## vacuum-separated Hf0.5Zr0.5O2 (100) slab containing 6 cation layers and constructed from the monoclinic structure (space group P21/c), Hf and Zr in alternate planes, with 4 H2O taken up on each face per 27 Å² cell
r2SCAN+rVV10 results
remark: not checked against measurements; some molecules are loosely bound and turn easily; sensitive to the arrangement of H
mean Bader charge of H2O bound to no cations (at the face with the higher vacuum level): 0.00 e

## slab model of the orthorhombic Pca21 ZrO2 (001) surface (free-standing, 6 cation layers), polar axis c, with 3 H2O taken up on each face and 1 × (H⁺ taken off on the positive face and H⁺ added on the negative face) per 27 Å² cell
r2SCAN+rVV10 results
remark: not checked against measurements
mean Bader charge of H2O bound to no cations (at the polarization's negative face): -0.02 e
mean bond length of H2O bound to 1 cation (at the polarization's negative face): 2.27 Å
mean Bader charge of H2O bound to 1 cation (at the polarization's negative face): -0.02 e